Computed values

Compound, Case, Theory, Remark, Result
gaseous MoCp(OH)2, name: (cyclopentadienyl)dihydroxomolybdenum, G0W0@ωB97X-D3(BJ)//ωB97X-D3(BJ), not checked against measurements; a ground state's spin is unsure, "electron binding energy of occupied level 19, numbered downward from the highest with degenerate levels taken together 29.5 eV"
gaseous Ir(acac)(cod), "name: (acetylacetonato)(1,5-cyclooctadiene)iridium", G0W0@ωB97X-D3(BJ)//ωB97X-D3(BJ), not checked against measurements, "electron binding energy of occupied level 19, numbered downward from the highest with degenerate levels taken together 14.3 eV; electron binding energy of occupied level 20, numbered downward from the highest with degenerate levels taken together 14.4 eV; electron binding energy of occupied level 21, numbered downward from the highest with degenerate levels taken together 15.0 eV; electron binding energy of occupied level 22, numbered downward from the highest with degenerate levels taken together 15.3 eV; electron binding energy of occupied level 23, numbered downward from the highest with degenerate levels taken together 16.0 eV; electron binding energy of occupied level 24, numbered downward from the highest with degenerate levels taken together 16.4 eV"